Computed values

hexagonal Ba6GaSb2 in No. 189 was studied in HSE, where its near-Fermi-level density of states (DOS, window half-width ≈ 0.4 eV) equals 0.794 states/eV per atom.

monoclinic W4S6TeSe in No. 6 was studied in r2SCAN+D3(BJ), where its volume per atom equals 19.2 Å³ per atom.

A neutral vacancy on the Si sublattice (VSi) (site 1 of 3) in tetragonal Ca2TaPt3Si4 in No. 115 (pure-element reservoirs, 40-atom supercell) was studied in LDA (remark: doubtful: it includes the strain energy of another functional's geometry), where its formation energy equals 1.82 eV.

monoclinic GaAl2P3 in No. 9 was studied in r²SCAN, where its vt (polycrystal) equals 4.288 km/s and its θD from the mean sound velocity equals 518.7 K.

The (111) surface of Y6In2N in Fm-3m (16.6 Å film) was studied in r²SCAN, where its near-Fermi-level density of states (DOS, window half-width ≈ 0.2 eV) equals 0.928 states/eV per atom.

The neutral Ta self-interstitial (Ta_i) in trigonal TaMoSSe3 in No. 156 (pure-element reservoirs, 48-atom supercell) was studied in r2SCAN+D3(BJ), where its formation energy equals 0.12 eV.

Within PET-OMat-S+D3(BJ) (machine-learned potential), Sr2ZnAsBi in Cmc21 is found to have a GH of 25.66 GPa, a modulus of elasticity (Hill average) of 62.36 GPa, a ν_VRH of 0.215, an isotropic aggregate VP of 3.496 km/s, a vt (polycrystal) of 2.107 km/s and a θD from the mean sound velocity of 222.9 K.

Zn substituting for W (12-fold site) in W in Pm-3n (1 in 32) was studied in LDA, where its near-Fermi-level density of states (DOS, window half-width ≈ 0.4 eV) equals 0.471 states/eV per atom.

Within HSE, a neutral interstitial N atom (N_i) in tetragonal Sr8PtBi5 in No. 82 (28-atom supercell) is found to have a near-Fermi-level density of states (DOS, window half-width ≈ 0.4 eV) of 0.129 states/eV per atom.

Within SOGGA, Nb incorporated on the Sc sublattice (NbSc) (8-fold site) in hexagonal Sc5Si3 in No. 193 (1 of 30 replaced) (remark: doubtful: it includes the strain energy of another functional's geometry) is found to have a substitutional energy of 0.32 eV.

Within GGA-PBEsol, the (100) surface of tetragonal MgLaCuGa2 in No. 119 (t_film = 4.3 Å) is found to have an E_vac − EF of 3.39 eV.

A neutral P-on-Ga antisite (site 2 of 5) in In3Ga5P7As in Cm (32-atom cell, from the pure elements) was studied in MACE-MPA-0+D3(BJ) (machine-learned potential), where its formation energy equals 1.81 eV.